DFT results

With r2SCAN on HSE06 geometries, we obtain for Sb substituting for Al (SbAl) in alpha-Al<sub>2</sub>O<sub>3</sub> (R-3c, rhombohedral) (charge +1, spin 1/2, about C3 symmetry, nucleus: O with 3 Al at 1.89 to 2.03 Å and 1 Sb at 2.11 Å, 2.11 Å from the atom with the most spin, mean of 3 alike) (remark: this charge is never the stable one; in a test radical the isotropic part was over 25% off the all-electron value) an isotropic ¹⁷O hyperfine coupling a of -30.5 MHz and an axial ¹⁷O hyperfine coupling b (A∥ = a + 2b) of -7.74 MHz.
With PBEsol on HSE06 geometries, we obtain for a pair made of P substituting for Si and N substituting for O (PSi–NO) in quartz (SiO<sub>2</sub>) (P3<sub>2</sub>21, trigonal) (charge +1, spin 1/2, about C1 symmetry, nucleus: O with 2 Si at 1.60 to 1.62 Å, 2.69 Å from the atom with the most spin) an isotropic ¹⁷O hyperfine coupling a of -0.40 MHz, an axial ¹⁷O hyperfine coupling b (A∥ = a + 2b) of -10.4 MHz, a quadrupole coupling eQVzz/h of ¹⁷O of -4.89 MHz and a net spin on the atom (in its Voronoi cell) of 0.061 electrons.
Calculations on an Au interstitial (Au<sub>i</sub>) in monoclinic HfO<sub>2</sub> (P2<sub>1</sub>/c, monoclinic) (charge +2, spin 1/2, about Ci symmetry, nucleus: O with 3 Hf at 2.02 to 2.12 Å, 4.69 Å from the atom with the most spin, mean of 2 alike) with r2SCAN on HSE06 geometries (remark: this charge is never the stable one; in a test radical the isotropic part was over 25% off the all-electron value) yield an isotropic ¹⁷O hyperfine coupling a of -2.17 MHz and an axial ¹⁷O hyperfine coupling b (A∥ = a + 2b) of -1.05 MHz.
Calculations on Al substituting for Ti (AlTi) in antiferrodistortive SrTiO<sub>3</sub> (charge 0, spin 1/2, about C1 symmetry, nucleus: O with 1 Al at 1.91 Å, 1 Ti at 1.91 Å and 3 Sr at 2.74 to 2.78 Å, 2.62 Å from the atom with the most spin) with PBEsol on HSE06 geometries (remark: this charge is never the stable one; some of the distortion may be the host's own) yield an isotropic ¹⁷O hyperfine coupling a of -6.23 MHz, an axial ¹⁷O hyperfine coupling b (A∥ = a + 2b) of -12.5 MHz and a net spin on the atom (in its Voronoi cell) of 0.080 electrons.
With DD-PBE0 on HSE06 geometries, we obtain for Ti substituting for Hf (TiHf) in ordered Hf<sub>0.5</sub>Zr<sub>0.5</sub>O<sub>2</sub> (Pc, monoclinic) (polar orthorhombic phase, Hf and Zr in alternate (001) planes, charge +1, spin 1/2, about C1 symmetry, nucleus: O with 2 Hf at 2.02 to 2.20 Å and 1 Zr at 2.15 Å, 5.08 Å from the atom with the most spin) (remark: a lower, rearranged state exists) an isotropic ¹⁷O hyperfine coupling a of -2.46 MHz, an axial ¹⁷O hyperfine coupling b (A∥ = a + 2b) of -2.94 MHz, a quadrupole coupling eQVzz/h of ¹⁷O of 1.70 MHz and a net spin on the atom (in its Voronoi cell) of 0.016 electrons.